- a-SiO₂ slab with 4.1 surface OH per nm², reaction C5H9O2* + H2O → tBuCOOH + OH* at a full inhibitor layer of pivalic acid (bound by tBuCOOH + OH* → C5H9O2* + H2O; 2.8 per nm²), supercell area of 1.45 nm²: optB88-vdW//r2SCAN+rVV10 (remark: r2SCAN+rVV10 missed its lab check on layers' densities and losses; a higher saddle may lie on the way; one patch of a glass that a learned potential made; the slab has a lower form) barrier height measured from the adsorbed state 0.85 eV, E_TS − E(separated reactants) 0.30 eV
- amorphous Si3N4 with 4.3 NH2 and 4.3 NH per nm², etch step (*N)3Si(NH2) + H2O(g) → (*N)3Si(OH) + NH3(g) (H2O replacing NH2), at the Si that starts bonded to N at 1.72, N at 1.75, N at 1.77 and N at 1.77 Å, whose 1.72 Å bond breaks, 1.16 nm² cell: HSE06-D3(BJ)//r2SCAN+rVV10 (remark: r2SCAN+rVV10 missed its lab check on barriers; its edge-sharing tetrahedra may be unusually reactive; one patch of a glass that a learned potential made; one site of one small amorphous model; the surface is metastable, as it has a lower form) barrier height ΔE‡ above the adsorbed pre-reaction complex 1.68 eV, relative TS energy (separated reactants = 0) 0.97 eV, reverse activation barrier with respect to the adsorbed final state 1.70 eV
- amorphous Al2O3 with 7.2 OH per nm², reaction OH* + nPrCOOH → C4H7O2* + H2O (nPrCOOH = butanoic acid), 1.11 nm² cell: HSE06-D3(BJ)//r2SCAN+rVV10 (remark: r2SCAN+rVV10 missed its lab check on barriers; one patch of a glass that a learned potential made; the slab has a lower form) barrier height measured from the adsorbed state 0.52 eV, E_TS − E(separated reactants) -0.98 eV
- (111)-oriented silicon in which every top surface atom carries one H atom, etch step (*Si)GeH2F + H2O(g) → *SiH + GeH2F(OH)(g) (H2O breaking the last Ge-Si back bond), in-plane cell area of 1.15 nm²: HSE06-D3(BJ)//r2SCAN+rVV10 (remark: r2SCAN+rVV10 missed its lab check on barriers) barrier height ΔE‡ above the adsorbed pre-reaction complex 1.73 eV, relative TS energy (separated reactants = 0) 1.46 eV, reverse activation barrier with respect to the adsorbed final state 1.39 eV
- (110)-oriented germanium in which every top surface atom carries one H atom, etch step (*Ge)(*GeH)2GeF + HCl(g) → (*Ge)(*GeH)GeClF + *GeH2 (HCl breaking the Ge-Ge chain bond), in-plane cell area of 1.36 nm²: RPBE//r2SCAN+rVV10 (remark: r2SCAN+rVV10 missed its lab check on barriers) barrier height ΔE‡ above the adsorbed pre-reaction complex 2.12 eV, relative TS energy (separated reactants = 0) 2.03 eV, ΔE‡_rev 1.01 eV
- AlN(0001) with 3/4 ML NH₂ and 1/4 ML NH₃ on the top-layer Al atoms, reaction N-H* + Mo(C6H6)2 → N-Mo(C6H6)(C6H6·H)*, supercell area of 1.00 nm²: rev-vdW-DF2//r2SCAN+rVV10 (remark: r2SCAN+rVV10 missed its lab check on barriers; a lower path may exist; the polar slab has an unscreened field) barrier height measured from the adsorbed state 3.41 eV
- amorphous HfO2 with 6.7 OH per nm², reaction O-H* + ZrCl4 → O-ZrCl3* + HCl, 1.19 nm² cell: optB88-vdW//r2SCAN+rVV10 (remark: r2SCAN+rVV10 missed its lab check on barriers; includes a surface proton's move; one patch of a glass that a learned potential made) barrier height measured from the adsorbed state 0.97 eV
- clean Si0.5Ge0.5(001)-2×1, strained to the lattice of Si (−2.0%), reaction SiH2Cl2(g) → SiHCl2* + H* (dissociative adsorption) at the two atoms of one dimer (bare Si and bare Si), 2.36 nm² cell: r2SCAN+rVV10 (remark: this method missed its lab check on barriers; one random arrangement of the alloy) ΔE‡ (from the adsorbed state) 0.26 eV, saddle-point energy relative to the separated reactants -0.21 eV, backward reaction barrier 2.12 eV, overall reaction barrier, maximum energy rise from any state to a subsequent state 0.26 eV
- otherwise H-passivated Si(001)-2×1 surface, reaction Cl* + H* → HCl(g) (recombinative desorption) at neighbouring atoms of two dimers in one row (Si-Cl and C-H), surface supercell of 2.36 nm²: HSE06-D3(BJ)//r2SCAN+rVV10 (remark: r2SCAN+rVV10 missed its lab check on barriers; a higher saddle may lie on the way; a lower path may exist; other bonds change too; the saddle may be that of another motion; the surface rearranged as it relaxed) activation energy barrier (E_a) 3.47 eV, E_b,rev referenced to the adsorbed products 0.06 eV, ΔE‡_overall, largest rise from any state to a subsequent one, desorption step included 3.72 eV
- fluorinated β-Ga2O3(010), with 2.9 terminal F and 8.7 bridging F per nm², etch step HBr(g) → Br (on 1 Ga) + H (on 1 O) (HBr splitting its H-Br bond, starting over Ga and O), in-plane cell area of 1.37 nm²: RPBE//r2SCAN+rVV10 (remark: not checked against measurements; the surface is metastable, as it has a lower form) barrier height ΔE‡ above the adsorbed pre-reaction complex 0.53 eV, relative TS energy (separated reactants = 0) 0.51 eV, ΔE‡_rev 0.51 eV